{"formula": "BaRh₂F₁₂", "sg": "P1̄", "case": "2D sheet, 2-layer slab", "xc": "r2SCAN+D3(BJ)", "net magnetization [μB/atom]": 0.3}
{"formula": "NaLuRuH₆", "sg": "F4̄3m", "case": "Hf at the Lu position (Hf_{Lu}), substituted fraction x = 1/4", "xc": "LDA (VWN)", "calculated widest band gap in the vicinity of the Fermi level [eV]": 2.407, "calculated energy of the lowest unoccupied state relative to the highest occupied state [eV]": 0.000}
{"formula": "La₅Ag₄Al", "sg": "P4/mmm", "case": "Si at the Al position (Si_{Al}), substituted fraction x = 1/4", "xc": "PET-OMAD-S (machine-learned potential)", "remark": "doubtful: it relaxed to a cell whose proportions differ from the given one's by over 8%", "energy of substitution [eV]": -0.8}
{"formula": "IrGe₄", "sg": "P3₁21", "case": "Au at the Ir position (Au_{Ir}), substituted fraction x = 1/6", "xc": "DFT (r2SCAN)", "energy of substitution [eV]": 1.9}
{"formula": "PdP₂S₆", "sg": "C2", "case": "2D sheet, 3-layer slab", "xc": "r2SCAN+D3(BJ)", "directionally averaged hole effective mass (harmonic mean) [m₀]": 0.708}
{"formula": "Sc6Zr2O", "sg": "C2/m", "case": "(100) surface, 17.4 Å film", "xc": "DFT (PBEsol)", "near-Fermi-level density of states (DOS, window half-width ≈ 0.2 eV) [states/eV per atom]": 1.209}
{"formula": "Ba2Cu3Se2O2", "sg": "I4/mmm", "case": "(100) surface, 4.0 Å film", "xc": "DFT (PBEsol)", "remark": "doubtful", "near-Fermi-level density of states (DOS, window half-width ≈ 0.2 eV) [states/eV per atom]": 0.442}
{"formula": "CaIn₂", "sg": "P6₃/mmc", "case": "Ag at the In position (Ag_{In}), x_Ag = 4.17%", "xc": "DFT (PBEsol)", "near-Fermi-level density of states (DOS, window half-width ≈ 0.4 eV) [states/eV per atom]": 0.237}
{"formula": "CaZnGa₃", "case": "thin film exposing the (100) face, ≈8 Å thick, Ca → Eu substitution at the outermost Ca sites", "xc": "DFT (r2SCAN)", "near-Fermi-level density of states (DOS, window half-width ≈ 0.2 eV) [states/eV per atom]": 0.562, "spin polarization near E_F [%]": 21.73, "largest local magnetic moment (spin contribution) [μ_B]": 6.962}
{"formula": "K₂CuSb", "sg": "Cmcm", "case": "Sn at the Sb position (Sn_{Sb}), substituted fraction x = 1/8", "xc": "hybrid DFT (HSE06)", "calculated widest band gap in the vicinity of the Fermi level [eV]": 0.762, "calculated energy of the lowest unoccupied state relative to the highest occupied state [eV]": 0.000, "total magnetic moment per cell [μ_B]": 1, "largest local magnetic moment (spin contribution) [μ_B]": 0.171}
{"formula": "full-Heusler Ba₂AuSb", "case": "(110)-oriented surface, slab thickness = 5.7 Å", "xc": "HISS", "electron affinity χ [eV]": 2.3}
{"formula": "InNH5OF4", "sg": "P-1", "case": "neutral F vacancy (site 1 of 4), 24-atom cell", "xc": "DFT (LDA)", "remark": "doubtful: the moment doesn't fit the electron count, so bands are partly filled on this k-mesh", "total magnetic moment per cell [μ_B]": 0.784, "largest local magnetic moment (spin contribution) [μ_B]": 0.084}
{"formula": "Ag2HgGeSeTe3", "sg": "Cm", "case": "(010) surface, 13.3 Å film", "xc": "DFT (PBEsol)", "ionization potential (IP) [eV]": 5.2}
{"formula": "Cu₄Ni₂InSn", "sg": "Imma", "xc": "DFT (r2SCAN)", "ΔH_f [eV atom⁻¹]": 0.0}
{"formula": "cubic Rb₂TiF₆", "case": "Cl at the F position (Cl_{F}), substituted fraction x = 1/24", "xc": "HISS", "calculated widest band gap in the vicinity of the Fermi level [eV]": 6.167, "calculated energy of the lowest unoccupied state relative to the highest occupied state [eV]": 6.167}
{"formula": "K₂SiH₆", "sg": "P3̄m1", "case": "(112̄0)-oriented surface, slab thickness = 5.3 Å", "xc": "PET-OMAD-S (machine-learned potential)", "specific surface energy [J/m²]": 0.4}
{"formula": "CsKNa₂Te₂", "sg": "P3̄m1", "case": "(101̄0)-oriented surface, slab thickness = 4.6 Å", "xc": "DFT (PBEsol)", "ionization potential (IP) [eV]": 3.1}
{"formula": "Y₂Cr₂CSi₂", "sg": "C2/m", "case": "neutral Si vacancy (V_{Si}), 28-atom supercell, referenced to the pure elements", "xc": "PET-OMat-S (machine-learned potential)", "defect formation energy [eV]": 2.8}
{"formula": "Sc₆Ge₂PTe₃", "sg": "C2/m", "case": "(010)-oriented surface, slab thickness = 11.8 Å", "xc": "BEEF-vdW", "electron work function [eV]": 4.2}
{"formula": "TiAuZn2", "sg": "Fm-3m", "case": "(110) surface, 8.7 Å film", "xc": "SG4", "electron work function [eV]": 4.3}
{"formula": "HgSe", "sg": "Pnma", "case": "2D sheet, 2-layer slab", "xc": "rVV10", "effective mass of electrons [m₀]": 0.16}
{"formula": "Fe₃PtPdNi₇", "sg": "Pmm2", "case": "neutral Pt vacancy (V_{Pt}), 48-atom supercell, referenced to the pure elements", "xc": "SevenNet-0 (machine-learned potential)", "defect formation energy [eV]": 1.6}
{"formula": "KSnF₃", "sg": "R3̄", "xc": "DFT (PBEsol)", "calculated smallest valence-to-conduction band gap at the same k-point [eV]": 3.973}
{"formula": "Ga7AlP6As2", "sg": "Cmm2", "case": "neutral Ga vacancy (site 5 of 5), 32-atom cell", "xc": "DFT (r2SCAN)", "average outward relaxation of the first-neighbor shell around the defect [Å]": 0.029, "largest host-atom relaxation distance [Å]": 0.116}